DFT results

Ni₃Au₂Cd₃ [Pmmm] (+1.12% shear strain between [100] and [001]) was studied in SevenNet-l3i5 (machine-learned potential), where its E_strained − E_unstrained equals 0.249 meV per atom and its stress in shear equals 0.433 GPa.